| Formula | Case | Method | Remark | RMS field spread σ$_{B}$ of the whole In, Ga and H EPR hyperfine pattern about its center of gravity [mT] | Standard deviation of the full EPR spectrum due to In, Ga and H hyperfine splittings excluding the largest-contributing nucleus [mT] | Spin delocalization (participation ratio, fraction of the ~170-atom cell) |
|---|---|---|---|---|---|---|
| a-InGaZnO$_{4}$ obtained at a quenching rate of 3 K ps⁻¹ | O vacancy (charge +1; the missing O was bonded to 1 In, 1 Ga and 1 Zn; nearest metals In at 2.0 Å, Zn at 2.0 Å, Ga at 2.6 Å, Ga at 3.2 Å and In at 3.8 Å) | LAK on r2SCAN geometries | not checked against measurements; a learned potential made the glass; it may ionize in a larger cell; this form is never the stable one in HSE06 | 535.8 | 19.0 | 0.032 |